DFT results

TiIn$_3$(100) (space group I4/mmm), film 8.3 angstroms in thickness / r2SCAN+SOC / work function: 4.32 eV
ordered HgSe$_{0.5}$Te$_{0.5}$(110) (space group I-42d), film 9.0 angstroms in thickness / rSCAN / ionization energy: 5.39 eV
chalcopyrite silver selenogallate, $\mathrm{Rh_{Ag}}$ center, substituted fraction x = 1/8 / r2SCAN meta-GGA / lattice constant a: 6.036 Å / lattice constant c: 10.76 Å / mean distance from the doped site to its 4 nearest neighbours: 2.451 Å / change in volume per atom: -1.517 %
ZnAl$_3$ (space group P4/mmm) / HISS (remark: doubtful) / mean Fermi velocity: 12.17 10⁵ m/s
YCo2P2 (space group P-3m1), neutral Co vacancy, 30-atom cell / rMS-RPBEl / density of states within about 0.4 eV of the Fermi level: 0.658 states/eV per atom
RbNaPtAs$_2$ (space group C2/c), neutral $\mathrm{V_{Na}}$ center, 30-atom supercell, elemental reference states / r2SCAN+D3(BJ) / formation energy: 1.43 eV
Mn$_2$FeAl$_3$(110) (space group P4/mmm), film 8.0 angstroms in thickness / HSE06 hybrid DFT / calculated band gap: 0.00 eV
anti-K2NiF4-type K$_4$OBr$_2$(100), film 5.1 angstroms in thickness / r2SCAN meta-GGA / electron affinity: 1.07 eV
Ba$_2$LaTaO$_6$ (space group R-3), neutral $\mathrm{O_{i}}$ center, 30-atom host supercell / vdW-DF3-opt2 / calculated widest gap near the Fermi level: 3.528 eV / calculated gap between filled and empty levels: 3.528 eV
ScAl$_2$Si$_2$(0001) (space group P-3m1), film 18.5 angstroms in thickness / GGA-PBEsol / work function: 4.16 eV
ordered Cd$_{0.75}$Hg$_{0.25}$S$_{0.5}$Te$_{0.5}$ (space group R3m) / SCAN+rVV10 / calculated gap between filled and empty levels: 0.000 eV
Sr2CuGe2, (010) film, about 9 Å thick (on the ordered crystal's own axes) / GGA-PBEsol / work function: 2.91 eV
Cd$_5$HgTe$_6$ (space group P1) / HSE06 hybrid DFT / calculated widest gap near the Fermi level: 1.213 eV / calculated gap between filled and empty levels: 1.213 eV
Zn$_3$As$_2$O$_8$ (space group P-1) / GGA-PBEsol / longitudinal speed of sound in a polycrystal: 4.841 km/s / transverse speed of sound in a polycrystal: 2.514 km/s / elastic Debye temperature: 364.1 K
KNa$_2$AsI$_6$ (space group R3), $\mathrm{Ge_{As}}$ center, substituted fraction x = 1/4 / LC-ωPBE (remark: doubtful) / calculated widest gap near the Fermi level: 4.940 eV
potassium hexafluorophosphate(11-20) (space group R-3), film 14.6 angstroms in thickness / r2SCAN meta-GGA / mean distance to the nearest neighbour: 1.765 Å / distance between the film's outermost nuclei: 13.24 Å / shortest distance between two atoms: 1.600 Å